When an unsupported (001) nanosheet comprising 6 cationic layers of m-Hf0.5Zr0.5O2 (P21/c) (Hf–Zr plane-alternated film, 2×1 periodicity, bare, 2 Lu_Hf and 1 V_O per cell of area 53 Å², dopants in the second cation layer on the lower-vacuum-level side of the undoped film) is calculated with LDA on r²SCAN+rVV10 geometries (remark: not checked against measurements), the solution energy of Lu taking up bixbyite Lu2O3 and giving off monoclinic HfO2 is 0.394 eV per Lu and the change in the vacuum-level step ΔE_vac due to doping (high-E_vac minus low-E_vac surface, labeled before doping) is -0.57 eV. We ran one-shot HSE06 on r²SCAN+rVV10 orbitals and geometries on a vacuum-separated ZrO2 (100) slab containing 6 cation planes and constructed from the non-centrosymmetric orthorhombic structure (space group Pca2_1) (polar c axis, 1×2 surface cell (51 Å²), unpassivated, 2 Lu_Zr + 1 V_O per cell, Lu in the subsurface (second) cation layer) (remark: not checked against measurements; the doped film is only metastable) and found that its solution energy of Lu taking up bixbyite Lu2O3 and giving off monoclinic ZrO2 is 0.460 eV per Lu. We ran LDA on r²SCAN+rVV10 geometries on a free-standing (0001) film of 7 cation layers cut from wurtzite (P63mc) AlN (2×2 cell, with 3 × (OH⁻ added on the positive face and H⁺ added on the negative face), doped with 1 Lu for Al per 33 Å² cell, dopants in the middle layers) (remark: not checked against measurements) and found that its solution energy (taking up rock-salt LuN and giving off wurtzite AlN) is 1.912 eV per Lu.